{"compound": "*MoO2F2 → *MoOF2 + *O on Mo(110) predosed with hydrogen to 10.7 atoms nm⁻²", "system": "A = 1.12 nm²", "method": "optB88-vdW//rev-vdW-DF2", "remark": "the same calculation in rev-vdW-DF2 missed its lab check on clean surfaces' barriers; only an estimate, as no saddle converged", "barrier height from the adsorbed reactant to the transition state [eV]": 0.37, "TS energy vs. gas-phase reactant [eV]": -3.18}
{"compound": "surface decomposition of SiHI* to SiH* + I* on the Si termination of TiSi2(111) in the C54 phase", "method": "r2SCAN+rVV10//rev-vdW-DF2", "remark": "the same calculation in rev-vdW-DF2 missed its lab check", "barrier height from the adsorbed reactant to the transition state [eV]": 0.50}
{"compound": "reaction Mo((CH3)3CNH)((CH3)3CN)(NH2)* → Mo((CH3)3CNH)((CH3)3CN)(NH)* + H* on Mo/N-terminated β-Mo2N(001)", "method": "r2SCAN+rVV10//rev-vdW-DF2", "remark": "the same calculation in rev-vdW-DF2 missed its lab check; the program warned about an electronic state", "barrier height from the adsorbed reactant to the transition state [eV]": 1.31}
{"compound": "the reaction Co(CH3CH(CH3)NCHCNCH(CH3)CH3)(iPr-dad)* → Co(iPr-dad)* + CH3CH(CH3)NCHCNCH(CH3)CH3* on Si-terminated CoSi2(111)", "system": "iPr-dad: 1,4-diisopropyl-1,4-diazabutadiene", "method": "r2SCAN+rVV10//rev-vdW-DF2", "remark": "the same calculation in rev-vdW-DF2 missed its lab check; close to its periodic image, so may depend on the cell's size; the barrier may be too low, as DFT didn't follow the whole path; the barrier may be far too high, as the path may not begin at the reactant's lowest pose; DFT didn't follow the whole path", "barrier height from the adsorbed reactant to the transition state [eV]": 0.90}
{"compound": "CCHCHCCCH2CH2CO* → CH2CH2CCCHCHC* + CO* on Ir(211)", "method": "r2SCAN+rVV10//rev-vdW-DF2", "remark": "the same calculation in rev-vdW-DF2 missed its lab check", "barrier height from the adsorbed reactant to the transition state [eV]": 0.88}
{"compound": "dissociation of SiH2N(C(CH3)(NCH3))(CH3)* into Me-amd* and SiH2* on Ru(10-15)", "system": "Me-amd: N,N'-dimethylacetamidinate", "method": "optB88-vdW//rev-vdW-DF2", "remark": "the same calculation in rev-vdW-DF2 missed its lab check; further bonds break past the saddle", "barrier height from the adsorbed reactant to the transition state [eV]": 0.18}
{"compound": "the reaction Ir(C2H5)F5* → Ir(C2H4)F5* + H* on Al/Ir-terminated IrAl(110)", "method": "optB88-vdW//rev-vdW-DF2", "remark": "the same calculation in rev-vdW-DF2 missed its lab check; the path may rise further; only an estimate, as no saddle converged; further bonds break past the saddle", "barrier height from the adsorbed reactant to the transition state [eV]": 0.16}
{"compound": "the reaction Sc(Me-amd)Cp2* → Sc(CH3NC(CH3)NCH2)Cp2* + H* on Al/Sc-terminated Al3Sc(111)", "system": "Me-amd: N,N'-dimethylacetamidinate", "method": "rev-vdW-DF2", "remark": "this method missed its lab check", "barrier height from the adsorbed reactant to the transition state [eV]": 1.26, "TS energy vs. gas-phase reactant [eV]": 0.01}